Relaxed structures from a DFT study of the reaction HI* → H* + I* on Si-terminated PtSi(011) (axes b < a < c) precovered with 6.3 I per nm²

They can include metastable forms and reference structures, such as a clean host or a free molecule. Learned potentials proposed many of the starting structures, and made any amorphous part.

A slab (I10Pt48Si48), relaxed in rev-vdW-DF2 with the first 48 atoms held:
106
Lattice="13.2958 0 0 -5.9615 11.8844 0 0 0 27.5" pbc="T T F"
Si 6.135 1.099 6
Si 12.101 1.52 6
Si 1.321 4.07 6
Si 7.286 4.491 6
Si -3.494 7.041 6
Si 2.472 7.462 6
Si 4.988 10.012 6
Si -2.342 10.433 6
Pt 3.877 0.831 6.859
Pt 8.06 2.352 6.859
Pt -0.938 3.802 6.859
Pt 3.245 5.323 6.859
Pt 7.544 6.773 6.859
Pt -1.569 8.294 6.859
Pt 2.729 9.744 6.859
Pt 6.912 11.265 6.859
Pt 10.164 0.376 7.21
Pt 1.167 1.826 7.21
Pt 5.35 3.347 7.21
Pt 9.648 4.797 7.21
Pt 0.535 6.318 7.21
Pt 4.834 7.768 7.21
Pt -4.279 9.289 7.21
Pt 0.019 10.739 7.21
Si 7.906 0.108 8.069
Si 10.422 2.658 8.069
Si 3.091 3.079 8.069
Si 5.607 5.629 8.069
Si -1.723 6.051 8.069
Si 0.793 8.601 8.069
Si 6.758 9.022 8.069
Si -4.021 11.572 8.069
Si 4.608 0.151 9.099
Si 7.124 2.701 9.099
Si -0.206 3.122 9.099
Si 2.31 5.672 9.099
Si 8.275 6.093 9.099
Si -2.505 8.643 9.099
Si 3.461 9.065 9.099
Si 5.977 11.615 9.099
Pt 0.567 0.984 9.958
Pt 4.866 2.433 9.958
Pt 9.049 3.955 9.958
Pt 0.051 5.405 9.958
Pt 4.234 6.926 9.958
Pt 8.533 8.376 9.958
Pt -0.58 9.897 9.958
Pt 3.719 11.347 9.958
Pt 6.958 0.484 10.273
Pt 11.172 1.962 10.288
Pt 2.12 3.442 10.272
Pt 6.358 4.954 10.284
Pt -2.677 6.394 10.313
Pt 1.55 7.903 10.271
Pt 5.807 9.374 10.284
Pt -3.274 10.874 10.293
Si 2.854 1.302 11.091
Si -1.959 4.254 11.126
Si 4.11 4.628 11.083
Si -0.684 7.584 11.094
Si 1.71 10.214 11.078
Si 7.787 10.549 11.115
Si 8.941 1.659 11.151
Si 6.524 7.25 11.161
Si -0.435 1.226 12.247
Si 8.028 4.224 12.229
Si 9.212 7.55 12.227
Si 4.365 10.533 12.235
Si 5.543 1.655 12.267
Si 0.739 4.607 12.289
Si 3.195 7.16 12.283
Si -1.596 10.129 12.268
Pt 10.475 0.906 13.001
Pt 5.707 3.965 13.046
Pt 5.157 8.308 13.007
Pt 0.388 11.347 13.03
Pt 1.564 2.383 13.064
Pt 0.874 6.921 13.063
Pt -3.915 9.838 13.12
Pt 3.599 0.422 13.165
Pt -1.183 3.442 13.193
Pt 3.033 4.872 13.184
Pt 9.993 5.343 13.163
Pt -1.79 7.846 13.18
Pt 2.404 9.365 13.181
Pt 6.717 10.872 13.183
Pt 7.825 1.973 13.255
Pt 7.292 6.419 13.288
Si 1.35 0.14 14.131
Si 3.841 2.715 14.1
Si 5.002 6.112 14.127
Si 0.139 9.114 14.108
Si 2.602 11.683 14.12
Si -1.004 5.714 14.157
Si 9.277 3.471 14.511
Si 8.015 8.404 14.508
I 11.333 2.23 15.615
I 5.935 9.637 15.604
I 4.596 2.17 16.387
I -0.583 9.613 16.413
I -0.328 5.575 16.543
I 4.189 6.276 16.47
I 1.131 0.424 16.604
I 8.115 4.089 16.628
I 9.197 7.875 16.638
I 2.86 11.42 16.595
